Computed values

CH₃ coadsorbed with a pre-existing acetylacetonate adlayer (2.6 acac per nm²) on a Co/Si-terminated CoSi(100) slab (1.56 nm² cell, acac: acetylacetonate) was studied in rev-vdW-DF2 (remark: this method missed its lab check on clean surfaces; the clean surface's cell may differ in width), where its coverage-induced change in adsorption energy from the clean surface (positive if weaker) equals 0.70 eV. Within RPBE//rev-vdW-DF2, Mo(N(CH3)2)4 adsorbed on Mo(321) precovered with 10.8 O per nm² (1.67 nm² cell) (remark: the same calculation in rev-vdW-DF2 missed its lab check on clean surfaces; the layer rearranges into a higher form than its reference, and a lower one may exist; an adsorbed state may be short-lived) is found to have a coverage-induced change in adsorption energy from the clean surface (positive if weaker) of 1.03 eV. Within r2SCAN+rVV10//rev-vdW-DF2, RuCl4 adsorbed on Ru(0001) precovered with 7.9 NH per nm² (1.02 nm² cell) (remark: the same calculation in rev-vdW-DF2 missed its lab check on clean surfaces; it may split as it lands; may be bound too weakly, as this method favours another spin) is found to have a coverage-induced change in adsorption energy from the clean surface (positive if weaker) of 1.32 eV. Within r2SCAN+rVV10//rev-vdW-DF2, CH₃CH₂O on EtCp-precovered Ir(111) (1.9 EtCp/nm²) (simulation cell of 1.61 nm² in the surface plane) (remark: the same calculation in rev-vdW-DF2 missed its lab check on clean surfaces; the clean surface's cell may differ in width) is found to have a coverage-induced change in adsorption energy from the clean surface (positive if weaker) of 0.09 eV. Within rev-vdW-DF2, RhCl(CO)2 adsorbed on Rh(211) precovered with 7.5 O per nm² (1.07 nm² cell) (remark: this method missed its lab check on clean surfaces; the layer rearranges into a higher form than its reference, and a lower one may exist; an adsorbed state may be short-lived; it may split as it lands) is found to have a coverage-induced change in adsorption energy from the clean surface (positive if weaker) of 1.54 eV. Within RPBE//rev-vdW-DF2, Si₂Cl₆ on Ni/Si-terminated NiSi(111) + 1.9 Me-amd/nm² precoverage (1.54 nm² cell, Me-amd: N,N'-dimethylacetamidinate) (remark: the same calculation in rev-vdW-DF2 missed its lab check on clean surfaces; the search may have missed a lower arrangement of the layer; the clean surface's cell may differ in width) is found to have a coverage-induced change in adsorption energy from the clean surface (positive if weaker) of 0.22 eV.